[r²SCAN] α-tellurium(IV) oxide, bismuth on the tellurium site (remark: this charge state isn't settled): QTAIM charge of the Bi atom with the defect in the +3 charge state = 2.11 e
[r2SCAN+rVV10] clean InP(110) surface, neutral Bi atom on P's site, lateral cell area of 1.47 nm²: Bi Bader charge, top atomic layer = -0.27 e, Bader charge of Bi in the second atomic layer = -0.50 e, q_Bader(Bi), third atomic layer = -0.55 e, net Bader charge on the Bi atom, fourth atomic layer = -0.52 e, Bader charge of Bi in the sixth atomic layer = -0.53 e
[r²SCAN] ordered Mg0.5Zn0.5O (Pmc21), bismuth on the zinc site, atomically ordered alloy: QTAIM charge of the Bi atom with the defect in the +3 charge state = 2.44 e, QTAIM charge of the Bi atom with the defect in the +2 charge state = 2.06 e, QTAIM charge of the Bi atom with the defect in the +1 charge state = 1.82 e